r²SCAN+U+rVV10 predicts that CsV(C2O4)2·6H2O [C2/m] has a magnetization M of 0.06 Bohr magnetons per atom.

r2SCAN gives TiWCrMn [F-43m] a magnetization M of 0.20 Bohr magnetons per atom.

r2SCAN gives Ni2Pt6Ga [P42/mnm] a magnetization M of 0.27 Bohr magnetons per atom.

r2SCAN gives YSc2IrO8 [Cmmm] a magnetization M of 0.00 Bohr magnetons per atom.

r²SCAN+rVV10 predicts that C26H20MnN10O4S2 [P-1] has a magnetization M of 0.08 Bohr magnetons per atom.

r²SCAN+U predicts that CrV2O6 [P-1] has a magnetization M of 0.00 Bohr magnetons per atom.

r²SCAN+rVV10 predicts that C32H28Cu2N4O12 [P-1] has a magnetization M of 0.01 Bohr magnetons per atom.

r2SCAN gives TaV5Ga6 [P2/m] a magnetization M of 0.00 Bohr magnetons per atom.

r2SCAN predicts that MgTi2In4 [I4/mmm] has a magnetization M of 0.00 Bohr magnetons per atom.

r²SCAN+U predicts that BaBe2MnCl8 [R-3] has a magnetization M of 0.42 Bohr magnetons per atom.

r²SCAN+U gives AgMo3O4(PO4)3 [P-1] a magnetization M of 0.00 Bohr magnetons per atom.

r2SCAN gives Sc2VPd9 [P4/mmm] a magnetization M of 0.00 Bohr magnetons per atom.

r2SCAN predicts that V2CoPt6 [Fmmm] has a magnetization M of 0.00 Bohr magnetons per atom.

r²SCAN+U predicts that KFe2(PO4)2 [P21/c] has a magnetization M of 0.00 Bohr magnetons per atom.

r²SCAN+U gives Fe2ScTiO6 [R3] a magnetization M of 0.10 Bohr magnetons per atom.

r²SCAN+U+rVV10 gives ZrVI6 [P-31m] a magnetization M of 0.00 Bohr magnetons per atom.

r²SCAN+U gives SrFe3O(PO4)3 [P21/m] a magnetization M of 0.25 Bohr magnetons per atom.

r²SCAN+U+rVV10 predicts that HgFe2Cl8 [C2/m] has a magnetization M of 0.00 Bohr magnetons per atom.

r²SCAN+U predicts that Ba3Ti2NbO9 [P-3m1] has a magnetization M of 0.00 Bohr magnetons per atom.

r2SCAN gives Ti5Pt3 [P63/mcm] a magnetization M of 0.00 Bohr magnetons per atom.

r²SCAN+rVV10 gives C8H12N2NiO4S [Pmc21] a magnetization M of 0.07 Bohr magnetons per atom.

r²SCAN+U predicts that CuNiF4 [Cmmm] has a magnetization M of 0.17 Bohr magnetons per atom.

r2SCAN gives TiNbCo2 [P4/mmm] a magnetization M of 0.73 Bohr magnetons per atom.

r2SCAN gives FePd3As2 [C2/m] a magnetization M of 0.00 Bohr magnetons per atom.